a (100)-oriented tetragonal strontium manganese antimonide SrMnSb2 surface (P4/nmm, tetragonal) (8.7 Å slab) was studied in DFT-PBEsol (remark: not the ground state), where its mean distance to the closest neighbouring atom equals 2.806 Å, its separation of the film's two opposite outermost atomic planes equals 6.467 Å and its minimum interatomic distance equals 2.521 Å.
Within HSEsol, orthorhombic ordered Hg0.5Zn0.5Te (Pna21, orthorhombic) is found to have a calculated bandgap of 0.90 eV.
hexagonal Mo-Ni compound Mo4Ni3 (P6/mmm, hexagonal) was studied in BEEF-vdW, where its electronic density of states near the Fermi level (within about 0.4 eV) equals 1.208 states/eV per atom, its polycrystalline shear modulus in the Voigt-Reuss-Hill approximation equals 87.54 GPa, its Young's modulus (Voigt–Reuss–Hill average) equals 233.6 GPa, its elastic stiffness c11 equals 350.5 GPa, its elastic stiffness c12 equals 223.6 GPa and its elastic stiffness c13 equals 122.8 GPa.
Within DFT-HSE06, KLaYMnO5 (Imm2) (remark: doubtful: the cell and its end members may not have kept one structure) is found to have a mixing energy relative to KY2MnO5 and KLa2MnO5 in the Immm structure of 12.28 meV per atom.
A 2D slab of rhombohedral CaTlSCl (R3m, rhombohedral) (2-layer) was studied in DFT-HSE06, where its calculated bandgap equals 1.44 eV.
Si_N (site 3 of 3) in triclinic Ga8N3P3Sb2 (P1, triclinic) (1 of 6 replaced) was studied in HSE03, where its electronic density of states near the Fermi level (within about 0.4 eV) equals 0.081 states/eV per atom.
Te_Sb in trigonal Ga6As5Sb (P3m1, trigonal) (1 of 4 replaced) was studied in DFT-r2SCAN, where its calculated max. energy gap near EF equals 0.406 eV and its calculated energy gap between occupied and unoccupied states equals 0.000 eV.
Within rigid-ion Morse (force field), Mg2SnGeO6 (C2/m) is found to have a highest Γ-point phonon frequency of the simulation cell of 828.0 1/cm.
A (101)-oriented film of lanthanum oxybromide (thickness: approx. 14 Å) was studied in DFT-HSE06, where its calculated Eg (direct) equals 4.078 eV.
Hf_Ta in orthorhombic Ta-Pt-Pd compound TaPt2Pd (Pmmn, orthorhombic) (1 of 8 replaced) was studied in DFT-HSE06, where its electronic density of states near the Fermi level (within about 0.4 eV) equals 0.346 states/eV per atom.
orthorhombic Ga2AlP2Sb (Imm2, orthorhombic) was studied in PET-MAD-S 1.6 (machine-learned potential), where its lowest optical phonon frequency at Γ (imaginary shown as negative) equals 78.83 1/cm.
Within DFT-r2SCAN, the (001) surface of ScNi4As2 (P42/mnm) (5.6 Å film) is found to have an E_vac − EF of 4.41 eV.
tetragonal Zr-Rh-Al compound ZrRhAl5 (P4/mmm, tetragonal) was studied in HSE03, where its electronic density of states near the Fermi level (within about 0.4 eV) equals 0.263 states/eV per atom.
A (100)-oriented film of barium iron silicide BaFeSi3 (~8 Å thick, indexed on the ordered crystal's axes, outermost Fe replaced by Ni) was studied in DFT-r2SCAN, where its E_vac − EF equals 3.16 eV.
Within DFT-HSE06, Hf substituting for Sc (site 1 of 3) in Sc3MnS6 (R3) (1 in 9) (remark: doubtful: it includes the strain energy of another functional's geometry) is found to have a substitution energy of -0.72 eV.
Within DFT-PBEsol, a (010)-oriented orthorhombic lanthanum chromium selenide LaCrSe3 surface (Pnma, orthorhombic) (7.9 Å slab) is found to have an E_vac − EF of 4.50 eV.
Within v2-sregTM, the (001) surface of θ-CuGa2 (P4/mmm) (17.3 Å film) is found to have an electronic density of states near the Fermi level (within about 0.2 eV) of 0.380 states/eV per atom.
tetragonal Ta-V-Pd compound Ta3VPd4 (I4mm, tetragonal) was studied in DFT-r2SCAN, where its ΔEf equals -0.31 eV atom⁻¹.
orthorhombic V-Pd-Cu compound VPd4Cu3 (Pmma, orthorhombic) was studied in DFT-r2SCAN (remark: doubtful: a missing or small moment may come from starting with too little spin, or none), where its electronic density of states near the Fermi level (within about 0.4 eV) equals 0.731 states/eV per atom.
Within DFT (LDA), a (100)-oriented tetragonal Sr-Mg-Au-Ga compound SrMg2AuGa surface (I4mm, tetragonal) (6.6 Å slab) (remark: doubtful: it includes the strain energy of another functional's geometry) is found to have an E_surf of 0.90 J/m².
Within SevenNet-0 (machine-learned potential), monoclinic BiSO3F (P21/m, monoclinic) is found to have a volume per atom of 17.7 Å^3/atom.
Within DFT-r2SCAN, a (100)-oriented orthorhombic tantalum aluminum boride TaAlB surface (Cmcm, orthorhombic) (4.9 Å slab) is found to have an electronic density of states near the Fermi level (within about 0.2 eV) of 0.567 states/eV per atom.
Within HSE12, the (001) surface of HfTi5In6 (Immm) (19.0 Å film) (remark: doubtful: it includes the strain energy of another functional's geometry) is found to have an E_surf of 1.55 J/m².
Within rev-vdW-DF2, Ge_Cd in rock-salt cadmium sulphide (Fm-3m, cubic) (1 of 27 replaced) (remark: doubtful: it includes the strain energy of another functional's geometry) is found to have a substitution energy of 0.05 eV.
Neutral Ga_P (site 3 of 3) in triclinic Ga2Al2NP3 (P1, triclinic) (cell size N_atoms = 32) was studied in DFT-r2SCAN, where its average nearest-neighbor outward relaxation at the defect site equals 0.065 Å and its maximum displacement of a host atom from its unrelaxed position equals 0.225 Å.
Within GAM, I substituting for Te in AgCu2SbTe4 (I-42m) (1 in 20) is found to have a substitution energy of -0.35 eV.
GaSn2As (I-42d) was studied in SevenNet-l3i5 (machine-learned potential), where its volume per atom equals 30.0 Å^3/atom.
BaCoSi2 (Pmmn) was studied in DFT-PBEsol, where its Debye temperature from elastic constants equals 304.2 K.
Within DFT-PBEsol, a (100)-oriented tetragonal ytterbium nickel germanide YbNi2Ge2 surface (I4/mmm, tetragonal) (8.0 Å slab) is found to have an E_vac − EF of 4.21 eV.
Within DFT-r2SCAN, neutral C_i in cubic calcium silver nitride Ca6Ag16N (Im-3m, cubic) (cell size N_atoms = 46) is found to have a maximum displacement of a host atom from its unrelaxed position of 0.648 Å.
Within HSE12, tetragonal Mg-Sc-Ag compound MgSc4Ag (P4/mmm, tetragonal) is found to have a calculated bandgap of 0.00 eV.
BaCd (Pmma) was studied in DFT-r2SCAN, where its electronic density of states near the Fermi level (within about 0.4 eV) equals 0.826 states/eV per atom, its polycrystalline shear modulus in the Voigt-Reuss-Hill approximation equals 13.53 GPa, its Young's modulus (Voigt–Reuss–Hill average) equals 33.74 GPa, its Poisson's ratio from the Hill-averaged bulk and shear moduli equals 0.247, its polycrystalline longitudinal sound velocity equals 2.715 km s⁻¹ and its shear sound speed (polycrystalline) equals 1.575 km s⁻¹.